We ran RPBE on W substituting for Cu at the coincidence interface of Al-terminated θ-CuAl₂(001) with Ta-terminated WC-type TaN(0001) (one impurity atom per 1.08 nm², near-coincidence match of 3:15 surface cells, in-plane rotation 15°, misfit accommodated by straining TaN 0.1% and -3.7%) (remark: not checked against measurements; an idealized interface, with no sites tried inside the TaN) and found that its segregation energy from a substitutional site in bulk CuAl2 (negative if bound) (most stable site) is -1.21 eV.
When Ru substituting for Cu at the (211) twin boundary in θ-CuAl2 (one solute atom per 0.74 nm²) is calculated with RPBE (remark: not checked against measurements), the segregation energy from a substitutional site in bulk CuAl2 (negative if bound) (most stable site) is -0.33 eV.